First-principles data

- dissociation step *CCCCO → *CCC + *CO on the (110) facet of Mo: rev-vdW-DF2 C–C distance at the transition state (breaking bond) 1.79 Å, ν‡ (magnitude of the imaginary frequency, fixed slab) 252 cm^-1, net atomic Bader charges summed over the adsorbate in the transition state -2.19 e, ZPE correction to the forward barrier -0.04 eV
- α-quartz silicon dioxide [P3_221], complex of a F atom occupying an O lattice site and H at an interstitial site, charge -1, spin 1/2, about C1 symmetry, nucleus: Si with 1 H at 1.63 Å, 3 O at 1.67 to 1.71 Å, 1 F at 1.68 Å and 1 Si at 2.58 Å, 2.58 Å from the atom with the most spin: DFT-HSE06 (remark: this charge is never the stable one; the isotropic part lacks core polarization) ²⁹Si HFC A_xx (principal value of smallest magnitude) 5.56 MHz, middle principal silicon-29 HFC value by magnitude 32.6 MHz, largest-magnitude principal value of the ²⁹Si hyperfine tensor 33.2 MHz
- copper dialuminide [I4/mcm], Pd diffusion via vacancies, replacing aluminum, with an aluminum-site vacancy as its partner: DFT-r2SCAN QTAIM charge of Pd in the ground-state configuration -1.24 e, local magnetic moment on Pd in the most stable configuration 0.0 Bohr magnetons, relaxation volume Ω_rel of the lowest-energy state -6.2 Å³, d_min(Pd-Al) in the lowest-energy configuration 2.50 Å, d_min(Pd-Cu) in the lowest-energy configuration 2.69 Å
- reaction Rh(hfac)(CO)2(g) + 7 H2O(g) → Rh(s) + CF3CHO(g) + 5 CO2(g) + 11/2 H2(g) + 3 HF(g), hfac: hexafluoroacetylacetonate: r2SCAN+rVV10//rev-vdW-DF2 (remark: this method missed its lab check, putting depositions too far uphill) reaction energy (electronic) 1.38 eV, Gibbs free energy change at 200 °C for gaseous reactants and products each at 1 bar -3.61 eV, Gibbs free energy change at 300 °C for gaseous reactants and products each at 1 bar -4.41 eV, Gibbs free energy change at 400 °C for gaseous reactants and products each at 1 bar -5.22 eV
- indium(III) phosphide, Mg at an interstitial site, charge state +2, free-carrier scattering neglected: HSE06 (partly with r2SCAN force constants) + T-matrix and Boltzmann transport (remark: the same calculation in r2SCAN missed its lab check on dopants that give free carriers; the defect's scattering is probably a little low) κ_L at 300 K with 1 × 10¹⁷ defects/cm³ 71.6 W/(m·K), phonon thermal conductivity at 300 K and a defect density of 1 × 10¹⁸ cm⁻³ 70.3 W/(m·K), κ_lat(300 K) at a defect concentration of 1×10¹⁹ cm⁻³ 60.7 W/(m·K), κ_L at 300 K with 1 × 10²⁰ defects/cm³ 33.7 W/(m·K), phonon heat conductivity for 1 × 10²¹ defects per cubic centimeter at 300 K 15.6 W/(m·K)
- CH3C adlayer on the Co(0001) surface, surface cell area 0.85 nm²: RPBE//rev-vdW-DF2 (remark: not checked against measurements) average formation energy per adsorbed species at 1.2 per square nanometre, relative to CH4 and H2 in the gas phase 2.09 eV, average formation energy per adsorbed species at 3.5 per square nanometre, relative to CH4 and H2 in the gas phase 2.13 eV, average formation energy per adsorbed species at 4.7 per square nanometre, relative to CH4 and H2 in the gas phase 2.16 eV, average formation energy per adsorbed species at 5.9 per square nanometre, relative to CH4 and H2 in the gas phase 2.19 eV, average formation energy per adsorbed species at 7.1 per square nanometre, relative to CH4 and H2 in the gas phase 2.22 eV, average formation energy per adsorbed species at 8.2 per square nanometre, relative to CH4 and H2 in the gas phase 2.32 eV
- freestanding ZrO2 membrane with (111) faces and 5 cation layers, derived from the polar oIII polymorph (Pca2_1), polar axis along c, 3 HCl adsorbed on each surface per 46 Å² cell: r2SCAN+rVV10 (remark: the same calculation in HSE06 missed its lab check; it may have no barrier to the lower form; sensitive to the arrangement of H; only metastable; the k-mesh can miss a band edge) E_vac − E_VBM(bulk) at the positive polar surface 7.09 eV, bulk-referenced ionization potential of the negatively polarized surface 9.10 eV
- an isolated pair of neutral Cu and Pt atoms, lowest electronic state found, spin-unrestricted: scalar-relativistic r2SCAN net number of unpaired electrons at 0.35 Å 1, net number of unpaired electrons at 0.4 Å 1, net number of unpaired electrons at 0.45 Å 1, net number of unpaired electrons at 0.5 Å 1, net number of unpaired electrons at 0.6 Å 1, net number of unpaired electrons at 0.7 Å 1
- solid Al(NMe3)H3, molecular crystal, SG R3m, 1 f.u./primitive cell, hypothetical structure modeled on the Ga analog: rev-vdW-DF2 (remark: this method missed its lab check on differences between like compounds; the crystal has an imaginary mode; this functional's sublimation energies depend on the pseudopotentials) magnitude of the static lattice energy (vibrations neglected) 71.8 kJ/mol, sublimation enthalpy ΔH_sub at 298 K 67.8 kJ/mol, E_coh (relative to isolated molecules at the in-crystal geometry) 75.0 kJ/mol, negative of the intramolecular strain energy in the crystal -3.2 kJ/mol
- the Si adatom on Hf/Si-terminated C49 HfSi2(001), ideal cut: RPBE (remark: the same calculation in r2SCAN missed its lab check on pure metals' adatoms; this ideal face wouldn't be stable in equilibrium) migration energy along [100] 0.52 eV, diffusion barrier along [100] measured from the lowest-energy metastable state on the pathway 0.09 eV
- glassy Ga2O3, O atom (bonded to 3 Ga; 3.04 Å from the defect) at interstitial H (charge +1; as a hydroxyl; nearest metals Ga at 2.3 Å, Ga at 2.6 Å, Ga at 2.7 Å, Ga at 2.8 Å and Ga at 2.9 Å): DFT-r2SCAN (remark: such values missed their lab check; a learned potential made the glass; includes a lasting rearrangement of the glass) electric quadrupole coupling constant C_Q of the O-17 nucleus 5.82 MHz, quadrupolar asymmetry 0.67
- the reaction PF3* → PF2* + F* on Si-terminated tetragonal MoSi2(112): r2SCAN+rVV10//rev-vdW-DF2 (remark: the same calculation in rev-vdW-DF2 missed its lab check) forward activation barrier from the adsorbed reactant 0.08 eV, apparent activation energy relative to the gas-phase reactant -0.52 eV
- amorphous Si3N4 with surface densities of 4.3 NH2 and 4.3 NH per nm², MoO2Cl2 adsorbed on a full inhibitor layer of pinacolborane (bound by HBpin + H* → BC6H12O2* + H2; 1.7 per nm²), 1.16 nm² supercell: transition-state theory on optB88-vdW//r2SCAN+rVV10 (remark: not checked against measurements; one patch of a glass that a learned potential made; the slab has a lower form; with estimated vibrations) Arrhenius desorption activation energy of the intact molecule at 400 °C 0.85 eV, log10[k_des,mol (s⁻¹)] at 250 °C 10.1, log10[k_des,mol (s⁻¹)] at 400 °C 11.9, log10[k_des,mol (s⁻¹)] at 550 °C 13.1
- amorphous InGaZnO4, O atom (of a hydroxyl; neighbours Zn at 2.05 Å (which has 4 O), Zn at 2.09 Å (5 O), In at 2.28 Å (6 O); H at 0.971 Å; 0.97 Å from the defect) at interstitial H (charge +1; as a hydroxyl; nearest metals Zn at 2.3 Å, Zn at 2.3 Å, Zn at 2.5 Å, In at 2.6 Å and Ga at 2.9 Å): r2SCAN with a full core hole (remark: such values missed their lab check; a learned potential made the glass) shift in the O K-edge absorption threshold with respect to the same atom without the defect 2.16 eV, shift in the center of gravity of the O K-edge absorption relative to the same atom without the defect 0.88 eV
- zinc blende silicon carbide, Ni atom occupying a C lattice site, defect charge +2, off-center Ni resembling an interstitial next to a vacancy, scattering by free carriers excluded, 1e20 defects per cm³: HSE06 (partly with r2SCAN force constants) + T-matrix and Boltzmann transport (remark: the same calculation in r2SCAN missed its lab check on dopants that give free carriers; the defect's scattering is probably a little low; from a small supercell, whose images affect the defect strongly) mean phonon-defect scattering rate τ⁻¹ at a frequency of 2 THz 0.97 ns⁻¹, mean phonon-defect scattering rate τ⁻¹ at a frequency of 3 THz 15 ns⁻¹, mean phonon-defect scattering rate τ⁻¹ at a frequency of 4 THz 230 ns⁻¹, mean phonon-defect scattering rate τ⁻¹ at a frequency of 6 THz 230 ns⁻¹, mean phonon-defect scattering rate τ⁻¹ at a frequency of 8 THz 170 ns⁻¹, mean phonon-defect scattering rate τ⁻¹ at a frequency of 12 THz 150 ns⁻¹
- diamond-cubic Ge [Fd-3m], Ga on Ge's site, charge -1, no free-carrier scattering, 1e20 defects/cm³, 300 K, relaxation-time approximation: PBEsol (partly with r2SCAN force constants) + T-matrix and Boltzmann transport (remark: the same calculation in r2SCAN missed its lab check on dopants that give free carriers; the host's gap nearly or wholly closes in this functional) phonon frequency f_50 at 50% of the accumulated κ_ph 1.3 THz, phonon mean free path at 50% cumulative thermal conductivity 460 nm
- dissociation of adsorbed CCN to adsorbed CN and C on the Al termination of γ-TiAl(110): r2SCAN+rVV10//rev-vdW-DF2 (remark: the same calculation in rev-vdW-DF2 missed its lab check; the slab's lower magnetic state isn't used) forward activation barrier from the adsorbed reactant 1.20 eV
- pair of neutral N and Kr atoms in vacuum, lowest state found, referenced to the free atoms: scalar-relativistic MP2 (remark: not checked against measurements) interaction energy at a separation of 1.6 Å 4.214 eV, interaction energy at a separation of 1.8 Å 3.154 eV, interaction energy at a separation of 2 Å 2.259 eV, interaction energy at a separation of 2.2 Å 1.209 eV, interaction energy at a separation of 2.4 Å 0.614 eV, interaction energy at a separation of 2.6 Å 0.294 eV
- trinickel silicide [Pm-3m], oxygen trapped by the nickel vacancy: r2SCAN+rVV10 on rescaled r2SCAN geometries (remark: not checked against measurements) log₁₀(N_vac/N_host) for a trapped O fraction of 0.5 at T = 100 °C -21.6, log₁₀(N_vac/N_host) for a trapped O fraction of 0.5 at T = 400 °C -12.4, log₁₀(N_vac/N_host) for a trapped O fraction of 0.5 at T = 800 °C -8.2
- gaseous Ru(Me-amd)2, name: bis(N,N'-dimethylacetamidinato)ruthenium: PBE0-D3(BJ)//ωB97X-D3(BJ) (remark: not checked against measurements) vertical IE 6.03 eV
- aqueous oxidation of the Si-Si bond of SiH-Si under the dimer of a nine-atom cage cut from Si(100) and capped with H (a cluster model of silicon) by peracetic acid, 3 additional explicit water molecules, 1 M etchant, single-step oxidation: B3LYP-D4/C-PCM (remark: this method missed its lab check) Gibbs free energy rise ΔG (25 °C, between the two barrier-defining points of ωB97M-V) 108.2 kJ/mol
- gaseous Mg(acac)2(OMe2), acac: acetylacetonato: PBE0-D3(BJ) minimum Mg-O distance from the central atom to a ligand 1.976 Å, longest Mg–O distance from central atom to ligand 2.124 Å, IAO charge on the central Mg 1.65 e, q_Bader(Mg), central atom 1.78 e
- cyclo[CH2CH2CHCHCH] adsorbate on the Ni-terminated δ-Ni2Si(100) facet (axes b < a < c): optB88-vdW//rev-vdW-DF2 (remark: the same calculation in rev-vdW-DF2 missed its lab check) formation energy ΔE_f with respect to gaseous CH4 and H2 3.93 eV
- gas-phase reaction WO2(NMe2)2 → WO2(NMe2) + NMe2: a collision-limit estimate on PBE0-D3(BJ) (remark: not checked against measurements) upper-bound log10 k(p→∞) at 200 °C, with k in s⁻¹ -19.4, upper-bound log10 k(p→∞) at 300 °C, with k in s⁻¹ -12.5, upper-bound log10 k(p→∞) at 400 °C, with k in s⁻¹ -7.7
- HF2⁻ attack in aqueous solution that breaks the Si–Si bond of SiH2-Si on a (100)-type edge of a ten-atom silicon cage passivated with hydrogen, 3 additional explicit water molecules, 1 M etchant, associative mechanism: PBE0-D3(BJ)/SMD//B3LYP-D4 (remark: this method missed its lab check; no saddle was found, so a constrained structure stands in for it) free energy of the second transition state (Si–Si bond breaking) with respect to the isolated reactants at 25 °C 104.0 kJ/mol
- clean (111) facet of Cu, reaction HfCp(NMe2)3 → C11H22HfN3* + H* (by C-H scission; HfCp(NMe2)3 = (cyclopentadienyl)tris(dimethylamido)hafnium) at a full inhibitor layer of pyridine (bound by pyridine → C5H4N* + ½ H2; 4.7 per nm²), less one molecule per cell,, 1.48 nm² supercell: optB88-vdW//r2SCAN+rVV10 (remark: not checked against measurements) apparent activation energy relative to the separated reactants 0.56 eV, activation barrier relative to the adsorbed state 1.67 eV, E_TS(inhibited) − E_TS(uninhibited), each at its best site 1.09 eV
- dissociation of gaseous Fe(CO)4 into Fe(CO)3 and CO: PBE0-D3(BJ)//ωB97X-D3(BJ) (remark: not checked against measurements; a ground state's spin is unsure) BDE(0 K) 1.44 eV
- orthorhombic PtSi [Pnma]: DFT-PBEsol (remark: not checked against measurements; the lattice has imaginary phonons at 295 K in one or more functionals) Sharvin conductance per unit area through the (111) plane 0.447 ×10¹⁵ S/m², average Sharvin conductance per unit area over all plane orientations 0.437 ×10¹⁵ S/m²
- (2×1) Si(100) with F on every dimer atom, one each, etch step (*Si)SiF3 → *SiF + SiF2(g) (SiF2 leaving; once the site has reacted with 2 F2), 1.18 nm² surface cell: transition-state theory on r2SCAN+rVV10 (remark: this method missed its lab check on barriers; the products lie above the transition state) log10 of the barrier-crossing rate constant in s⁻¹ at 25 °C -24.6, log10 of the barrier-crossing rate constant in s⁻¹ at 250 °C -8.4, log10 of the barrier-crossing rate constant in s⁻¹ at 600 °C 0.2
- bare TiN(100), F atom (in C5H2F5O2; bonded to C, and to Ti of the surface) of reacted hexafluoroacetylacetone (enol) (split into C5H2F5O2 (on Ti) and F (on Ti)), coverage 0.86 per nm²: r2SCAN ΔSCF on r2SCAN+rVV10 geometries (remark: its lab check passed, but had no case like this; other products may be lower) F 1s core-level binding energy (CLBE, Fermi-level reference, aligned to one measured peak) 688.07 eV
- reaction CoH(a) → Co(a) + H(a) on CoAl(110) with a mixed Al/Co termination: optB88-vdW//rev-vdW-DF2 (remark: this method puts whole depositions too far uphill; the program warned about an electronic state) reaction energy with each species adsorbed separately -0.38 eV
- amorphous 1:4:1 indium-gallium-zinc oxide, O atom (bonded to 3 Ga; to 3 Ga and 1 Zn without the defect; 3.98 Å from the defect) at an O vacancy holding one H (charge -1; as H on metal; the missing O was bonded to 3 Ga; nearest metals Ga at 1.8 Å, Ga at 2.0 Å, Ga at 2.3 Å, In at 2.8 Å and Ga at 2.9 Å): DFT-r2SCAN (remark: not checked against measurements; a learned potential made the glass; metals trap two of the electrons, and in HSE06 such forms are almost never as stable as charge +1; includes a lasting rearrangement of the glass; without the cell's charged background, about 0.2 eV higher per unit of positive charge; with the core hole its sign may differ) O 1s BE shift (initial state only) vs. mean O BE of the defect-free film 0.36 eV, defect-induced initial-state shift in the O 1s binding energy of the same atom -0.38 eV